DFT results

According to r2SCAN, Sr2Al2O5 (space group Ima2) has a theoretical E_gap of 3.57 eV.